Simulation summary

| compound | symmetry | case | theory | remark | highest-frequency Γ mode without LO–TO splitting [cm-1] |
|---|---|---|---|---|---|
| AsBrCd2 | P3m1, No. 156 | - | AM05 | without LO-TO splitting | 217 |
| STeZn2 | P4/mmm, No. 123 | - | DFT-PBEsol | without LO-TO splitting | 189 |
| HgMgTe4Zn2 | P-4m2, No. 115 | - | PBE+D3 | without LO-TO splitting | 294 |
| GaN3Sc2 | I4/mmm, No. 139 | fixed Sc2InN3 cell | PET-OMat-S (machine-learned potential) | without LO-TO splitting | 555 |
| Ge9C | Imm2 | - | GFN1-xTB (tight binding) | without LO-TO splitting | 478 |
| Si3Sn | P-4m2, No. 115 | fixed Si3Ge cell | DFT-PBEsol | without LO-TO splitting | 532 |
| Zr3CN | R3c | - | PET-OMAD-S (machine-learned potential) | without LO-TO splitting | 575 |
| AlBN2 | P3m1, No. 156 | external pressure of 4 GPa | DFT-PBEsol | without LO-TO splitting | 1032 |